DFT results

- FH₂K₂Na [Cmcm, #63]: DFT-PBEsol static dielectric constant ε_0 33.6